First-principles data

We ran r2SCAN+D3(BJ)-ATM on Sr₂GeO₄ (strontium orthogermanate) in No. 11 (remark: without LO-TO splitting) and found that its highest zone-center phonon frequency is 752 cm-1.